| compound | case | functional | remark | number of hydrogen bonds donated to the outer waters | number of hydrogen bonds accepted from the outer waters |
|---|---|---|---|---|---|
| aqueous HBr | singlet | B3LYP-D4/C-PCM with 12 explicit outer waters | a species often fell apart among outer waters | 0.00 | 0.00 |